According to DD-PBE0 on HSE06 geometries, the Ni_Sn defect in rutile SnO2 (charge -1, spin 3/2, about D2h symmetry, nucleus: Sn with 6 O at 2.06 to 2.07 Å, 5.74 Å from the atom with the most spin, mean of 8 alike) (remark: the ground state is unsure) has a spin density integrated over the atom's Voronoi cell of 0.000 electrons.
At the DD-RSH-CAM level, Si on Zn's site in zinc-blende ZnS (F-43m) shows a closest silicon–sulfur distance, charge state +2 of 2.14 angstrom, an off-centre displacement of the Si atom at charge +2 of 0.02 angstrom, a closest silicon–sulfur distance, charge state 0 of 2.26 angstrom, an off-centre displacement of the Si atom at charge 0 of 1.39 angstrom, a closest silicon–sulfur distance, charge state -1 of 2.38 angstrom and an off-centre displacement of the Si atom at charge -1 of 1.03 angstrom.
According to PBEsol on HSE06 geometries, the Pt_Hf defect in ordered Hf0.5Zr0.5O2 (Pc) (polar orthorhombic phase, Hf and Zr in alternate (001) planes, charge -3, spin 1/2, about C1 symmetry, nucleus: O with 2 Zr at 2.08 to 2.13 Å and 1 Hf at 2.14 Å, 2.71 Å from the atom with the most spin) (remark: this charge is never the stable one) has a Fermi contact hyperfine coupling a_iso of ¹⁷O of -8.52 MHz, a ¹⁷O dipolar hyperfine coupling T (A∥ = a_iso + 2T) of -1.36 MHz, a ¹⁷O quadrupole coupling constant of -1.16 MHz and a spin density integrated over the atom's Voronoi cell of 0.013 electrons.
According to ωB97M-V/C-PCM//B3LYP-D4, the aqueous Si(GeH3)(OH)2-GeH3 + HF reaction (Si–Ge cleavage, SiGe cluster model) (microsolvated by 4 extra waters, 1 mol/L etchant, associative route) (remark: this method missed its lab check; the change with temperature is unreliable; ωB97M-V's barriers for Ge and SiGe are far above those from measured etch rates) has a decadic logarithm of the Eyring–Polanyi rate per bond in s⁻¹ at 80 °C with etchant at 1 mol dm⁻³ of 1.8.
At the HSE06 level, C on O's site next to S on O's site in monoclinic HfO2 (P21/c) (charge -1, spin 1/2, on the O site with 4 Hf at a mean 2.20 Å and the O site with 3 Hf at a mean 2.08 Å, about C1 symmetry, nucleus: Hf with 6 O at 2.09 to 2.21 Å and 1 S at 2.42 Å, 4.55 Å from the atom with the most spin) (remark: this charge is never the stable one) shows a spin density integrated over the atom's Voronoi cell of 0.039 electrons, a Ns↑ − Ns↓ in the atom's PAW sphere of 0.002 electrons, a p-orbital spin population in the atom's PAW sphere of 0.003 electrons and a d contribution to the site's PAW-sphere spin magnetisation of 0.022 electrons.
At the rev-vdW-DF2 level, subsurface interstitial F under the Si/Ti-terminated Ti5Si3(0001) surface (2.1 F atoms/nm², most stable site up to 2.15 Å deep) (remark: not fully relaxed) shows a wavenumber ν̃ of the lowest of three localised fluorine vibrations in a static lattice of 242 cm-1, a middle of the three vibrational frequencies of F (host atoms fixed) of 255 cm-1 and a highest of the three vibrational frequencies of F (host atoms fixed) of 261 cm-1.
At the LAK on r2SCAN geometries level, a Zn atom (bonded to 4 O at 1.93 to 2.01 Å) in amorphous 2:1:3 indium-gallium-zinc oxide (quenched, defect-free, sample ID 7) (remark: such values missed their lab check; a learned potential made the glass) shows a ⁶⁷Zn C_Q of -17.1 MHz.
At the r2SCAN with semicore states level, an O atom (bonded to 2 In and 2 Zn at 1.97 to 2.23 Å) in amorphous indium-zinc oxide (1:2 In:Zn) (quenched, defect-free, sample ID 6) (remark: such values missed their lab check; a learned potential made the glass) shows a C_Q(¹⁷O) of 2.00 MHz.
At the r2SCAN ΔSCF on HSE06 geometries level, a Si atom (bonded to 1 O at 1.60 Å, 1 F at 1.67 Å and 2 Si at 2.33 to 2.36 Å; bonded to the added F; 0.5 Å into the Si from the interface) at an O vacancy with added F (charge +1; 0.5 Å into the amorphous HfO2 from the interface) in a stack of HfO2-on-silicon system with (001) substrate orientation (remark: atoms' shifts narrowly missed their lab check; one small model of the interface; the frozen core made Si's shifts 12% too large in test molecules) shows a Si 2p XPS chemical shift from the mean binding energy inside the defect-free silicon of 2.14 eV.
According to PBEsol, the Ir_Ga defect in β-Ga2O3 (C2/m) (octahedral Ga site, neutral charge state) has an on-site spring constant k_min of iridium in the most compliant direction of 34.2 eV/Å², a middle eigenvalue of the on-site force-constant matrix of Ir of 42.7 eV/Å² and an Ir self-force constant along the stiffest principal axis of 45.3 eV/Å².
According to r2SCAN+rVV10, a MoS2 multilayer of 6 layers in the AbA BcB CaC BcB AbA BcB stacking order (stacking sequence read from the bottom up, capital letters denote anions) (remark: not checked against measurements) has a layer 5 character of the conduction-band minimum (bottom layer = 1) of 100 % and a layer 6 character of the conduction-band minimum (bottom layer = 1) of 0.00 %.
According to HISS, an O_C-H_i pair in 4H-SiC (P63mc) (at the k site of the C sublattice, magnetization 1 μB (charge state 0) and 0 μB (charge state -1), metastable geometry in charge state 0) (remark: such values missed their lab check) has a vertical defect-to-conduction-band transition energy, initial charge -1 of 2.02 eV and a vertical emission energy for radiative capture of a hole by the defect in charge state -1 of 1.66 eV.